Q: What does DFT-PBE give for CdZn3S4 in P3m1?
A: The unit cell dimension a is 3.919 angstrom and the c-axis lattice parameter is 12.94 angstrom.

Q: What does optB88-vdW give for a Ge-for-In substitution (GeIn) (site 2 of 2) in InGa2N3 in P3m1, No. 156 (1 in 6) (remark: doubtful: it includes the strain energy of another functional's geometry)?
A: The substitutional energy is -0.20 eV.

Task: estimate the DFT-PBEsol result for a (110)-oriented diamond cubic elemental silicon surface in Fd-3m, No. 227 (3.8 Å film, hydrogen-capped).
Answer: IP 5.09 eV

Q: What does PBE+D3(BJ) give for an I-for-Te substitution (ITe) (site 2 of 3) in ordered ScTe0.5Se0.5 in P3m1, No. 156 (1 in 9)?
A: The mean density of states in a window of roughly ±0.4 eV centred on EF is 0.614 states/eV per atom.

Task: estimate the DFT-PBEsol result for an O-for-F substitution (OF) (site 3 of 3) in ordered Cd0.25Mg0.75F2 in C2/m, No. 12 (12.5% O).
Answer: total spin moment ms of the cell 1 μB and largest single-site spin moment (m_max) 0.718 μB

Q: What does DFT-r2SCAN give for a neutral O vacancy (VO) (site 2 of 2) in Na2CdSiO4 in C222_1, No. 20 (32-atom cell) (remark: doubtful: a label or description may not fit the structure that was computed)?
A: The mean outward NN displacement Δr around the defect is -0.165 angstrom.

Q: What does DFT-PBEsol give for the (010) surface of ZrTiSi2 in Pmc21 (5.1 Å film)?
A: The E_surf is 2.50 J/m2.

Q: What does DFT-PBE give for FeNi3O4 in Pm-3m, No. 221 (remark: not the ground state; doubtful)?
A: The heat of formation is -0.61 eV/atom.

Q: What does DFT-PBE give for a sheet of Zr2S2SeTe?
A: The IP is 4.98 eV.

Q: What does PET-MAD-S 1.6 (machine-learned potential) give for Ca2N in R-3m?
A: The heat of formation is -0.90 eV/atom.

Q: What does DFT-HSE06 give for a free-standing 2D crystal of Ge4H (with Br for the outermost H)?
A: The IP is 5.88 eV.

Q: What does HSEsol give for W2MoSi4Ge2 in C2, No. 5?
A: The theoretical minimum vertical band gap is 0.820 eV.

Task: estimate the PBE0@PBE result for the (100) surface of HfO2 in P42/nmc (7.0 Å film).
Answer: EA 1.00 eV
In experiments on HfO2 (phase not stated), the electron affinity is 2.7 eV.

Q: What does MACE-MPA-0 (machine-learned potential) give for In2AlPAs2 in Cm?
A: The average volume per atom is 26.3 Å³ per atom.

Task: estimate the DFT (LDA) result for a free-standing 2D crystal of CdI2-type platinic oxide (4 layers).
Answer: EA 6.11 eV

Task: estimate the DFT (LDA) result for a (311)-oriented fcc nickel surface (8.3 Å film).
Answer: vacuum work function 5.14 eV
Experiment gives Ni (Fm-3m) a work function of 4.9 eV (approximate value, surface cleanliness uncertain).